{"formula": "Ta self-diffusion along the Σ5 (210)[001] symmetric tilt grain boundary in bcc Ta", "xc": "RPBE", "remark": "the same calculation in r2SCAN missed its lab check", "v_Ta migration energy, [001] direction [eV]": 1.42, "v_Ta migration energy, [1-20] direction [eV]": 0.98, "activation energy for Ta self-interstitial migration along [001] [eV]": 1.56, "activation energy for Ta self-interstitial migration along [1-20] [eV]": 1.37}